DFT results

Calculations on chromium ruthenium bromide (CrRuBr₆) (space group C2/m, #12) with vdW-DF2 yield a magnetic moment of 0.58 μB/atom.
Calculations on intermetallic Fe₄Ir₃Ni (space group I4/mmm, #139) with vdW-DF-cx (remark: not the ground state) yield a magnetic moment of 1.14 μB/atom.
Calculations on intermetallic MnCo₂Al₃ (space group P4/mmm, #123) with r2SCAN yield a magnetic moment of 0.45 μB/atom.
With PBEsol, we obtain for Rh₄Co₂In₂BC (space group I4/mmm, #139) a magnetic moment of 0.09 μB/atom.
With LDA, we obtain for manganese cobalt aluminum germanide (Mn₂Co₄AlGe) (space group P4/mmm, #123) a magnetic moment of 1.13 μB/atom.
Calculations on strontium lutetium iron oxide (Sr₂LuFeO₆) (space group Fm3̄m, #225) with r2SCAN (remark: not the ground state) yield a magnetic moment of 0.30 μB/atom.
Calculations on intermetallic MnNi₅ (space group P6̄2m, #189) (ε_biax = -0.75% in the (0001) plane) with r2SCAN yield a magnetic moment of 1.15 μB/atom.
With PBEsol, we obtain for bismuth titanium fluoride (BiTiF₆) (space group R3̄, #148) (-0.75% strain applied along the [0001] axis) a magnetic moment of 0.12 μB/atom.
With r2SCAN+rVV10, we obtain for ZnCdMnNbO₆ (space group P1, #1) (FM state) a magnetic moment of 0.40 μB/atom.
Calculations on intermetallic CrAl₄ (space group I4/m, #87) (FM state) with HSE06 yield a magnetic moment of 0.13 μB/atom.
With PBEsol, we obtain for intermetallic WFeCo₆ (space group I4/mmm, #139) (in the unit cell of WFeIr₆) a magnetic moment of 0.62 μB/atom.
With PBEsol+SOC, we obtain for KRbU2O6 (space group Fm-3m) (+3% uniaxial strain along [111]) a magnetic moment of 0.15 μB/atom.
With MS2, we obtain for CrIr (space group P4/mmm) (on the lattice of VIr) a magnetic moment of 0.96 μB/atom.
With AM05, we obtain for intermetallic Sc₂CrPd₉ (space group P4/mmm, #123) a magnetic moment of 0.21 μB/atom.
With optPBE-vdW, we obtain for Ti2NbCo3 (space group Amm2) (at 10 GPa) a magnetic moment of 0.34 μB/atom.
With r2SCAN, we obtain for Pd2Ni13 (space group P-1) a magnetic moment of 0.71 μB/atom.